DFT results

compound; case; method; remark; molecular adsorption energy (negative if bound) [eV]
clean Mo(110) surface; "MoCl5 adsorbed on a full inhibitor layer of (dimethylamino)dimethyl(3,3,3-trifluoropropyl)silane (bound by SiMe2(C2H4CF3)(NMe2) → SiC7H15NF3* + ½ H2; 2.0 per nm²), less one molecule per cell,, A = 1.54 nm² per cell"; rev-vdW-DF2//r²SCAN+rVV10; "not checked against measurements; its electronic state is in doubt"; -6.33
clean W(110) surface; "tris(dimethylamino)silane adsorbed on a full inhibitor layer of butanethiol (bound by BuSH → C4H9S* + ½ H2; 6.1 per nm²), less one molecule per cell,, A = 1.48 nm² per cell"; optB88-vdW//r²SCAN+rVV10; "not checked against measurements; the reference layer relaxed to a lower form"; -0.76